DFT results

According to HSE06+D3(BJ), Ca2HgBr6 (C2/m) (remark: doubtful: it includes the strain energy of another functional's geometry) has a formation energy from the elements of -1.87 eV per atom. At the AM05 level, neutral Sc on the Ga site (site 2 of 2) in Sc3Ga3Al2N8 (P-4) (32-atom supercell, referenced to the pure elements) (remark: doubtful: it includes the strain energy of another functional's geometry) shows an energy of formation of -1.85 eV. According to r2SCAN+rVV10, Ni substituting for Cu (next to 6 Co and 6 Cu) in Co3Cu4 (R-3m) (25% Ni) has a density of electronic states g(E) within roughly 0.4 eV on either side of the Fermi level of 0.726 states/eV per atom, a degree of spin polarisation around E_F of -61.95 %, a total magnetic moment per cell of 6.137 μB and a highest spin magnetic moment among all atomic sites of 1.948 μB. At the DFT-PBEsol level, a film, in (10-10) orientation, of Y4PdZn2Al (thickness ≈ 7 Å, indexed as {211} in the underlying cubic cell, Sn substituted for the outermost Al) shows a density of electronic states g(E) within roughly 0.2 eV on either side of the Fermi level of 0.855 states/eV per atom. According to DFT-PBEsol, a neutral Tl vacancy defect (6-fold site) in Tl5Te3 (I4/mcm) (supercell size: 32 atoms) has a density of electronic states g(E) within roughly 0.4 eV on either side of the Fermi level of 0.442 states/eV per atom. At the MVS level, BaCuCrAs2 (I-4m2) shows a density of electronic states g(E) within roughly 0.2 eV on either side of the Fermi level of 0.385 states/eV per atom, a degree of spin polarisation around E_F of 99.99 % and a highest spin magnetic moment among all atomic sites of 3.322 μB. At the DFT (r2SCAN) level, a neutral B vacancy (site 1 of 2) in CaAlB3O7 (Cmme) (48-atom cell) shows a total magnetic moment per cell of 3 μB and a highest spin magnetic moment among all atomic sites of 0.508 μB. At the OFR2 level, a Cd dopant on a Ga site (site 1 of 2) in In3Ga2Al3As8 (Cm) (1 out of 6) (remark: doubtful: it includes the strain energy of another functional's geometry) shows a substitutional energy of 0.96 eV. According to rev-vdW-DF2, a W dopant on a Ti site in Ti3Se4 (P6_3/m) (1 out of 12) (remark: doubtful: the average over energy may be far from the value at the Fermi level itself, and can even change the other way) has a density of electronic states g(E) within roughly 0.4 eV on either side of the Fermi level of 0.621 states/eV per atom. At the DFT-PBEsol level, the (11-20) surface of Ca2LaN2 (R-3m) (7.4 Å thin film) (remark: doubtful) shows a WF of 2.08 eV. At the BLYP level, a Ge dopant on an In site in Mg2AuIn (P4/mmm) (1 out of 8) (remark: doubtful: it includes the strain energy of another functional's geometry) shows a substitutional energy of 0.24 eV. According to DFT (r2SCAN), the (110) surface of Sc3RuAg2 (P4/mmm) (4.6 Å film) (remark: doubtful) has a density of electronic states g(E) within roughly 0.2 eV on either side of the Fermi level of 0.755 states/eV per atom. According to hybrid DFT (HSE06), a Cd dopant on a Ga site (site 7 of 7) in Ga7AlN5As3 (P1) (1 out of 14) has a density of electronic states g(E) within roughly 0.4 eV on either side of the Fermi level of 0.055 states/eV per atom. According to hybrid DFT (HSE06), the (001) surface of Rh5In6 (Immm) (13.6 Å thin film) has a computed band gap of 0.00 eV. According to TM, the (11-20) surface of K2PbSnAs2 (P3m1) (6.3 Å thin film) has a valence band maximum below the vacuum level of 3.40 eV. At the DFT (LDA) level, TlInTe (Cmc2_1) shows a density of electronic states g(E) within roughly 0.4 eV on either side of the Fermi level of 0.247 states/eV per atom. At the r2SCAN+D3(BJ) level, a neutral O vacancy (site 1 of 3) in K2TaNbO6 (Imm2) (30-atom cell) (remark: doubtful: the moment doesn't fit the electron count, so bands are partly filled on this k-mesh) shows a total magnetic moment per cell of 0.868 μB and a highest spin magnetic moment among all atomic sites of 0.067 μB. According to DFT (r2SCAN), the (010) surface of YIr2B2 (Fddd) (9.2 Å thin film) has a ⟨d_NN⟩ of 2.190 Å, a distance between the top and bottom atomic planes of the slab of 7.985 Å and a shortest interatomic distance of 1.969 Å. According to rev-vdW-DF2, a Ta dopant on an Al site (6-fold site) in Pt2Al3 (P-3m1) (1 out of 18) has a density of electronic states g(E) within roughly 0.4 eV on either side of the Fermi level of 0.239 states/eV per atom. At the r2SCAN+D3(BJ)-ATM level, a Hg dopant on a Zn site (site 2 of 3) in Mg3Cd2Zn3Se8 (Pm) (1 out of 6) shows a substitutional energy of 1.07 eV. At the hybrid DFT (HSE06) level, the (10-10) surface of Ag5Cu4 (P31m) (16.5 Å thin film) (remark: doubtful: it includes the strain energy of another functional's geometry) shows a surface energy of 0.97 J/m^2. At the DFT (r2SCAN) level, VFeCo4B8 (C2/m) shows a magnetic moment per atom of 0.19 μB/atom. According to DFT (r2SCAN), CoNiCu6Al4 (C2/m) has a density of electronic states g(E) within roughly 0.4 eV on either side of the Fermi level of 0.445 states/eV per atom, a degree of spin polarisation around E_F of -28.58 % and a highest spin magnetic moment among all atomic sites of 1.941 μB. At the DFT (r2SCAN) level, ScTiCo2 (P4/mmm) (remark: doubtful) shows a density of electronic states g(E) within roughly 0.2 eV on either side of the Fermi level of 0.365 states/eV per atom, an average v_F of 5.097 10⁵ m/s, a degree of spin polarisation around E_F of 62.27 % and a highest spin magnetic moment among all atomic sites of 1.248 μB.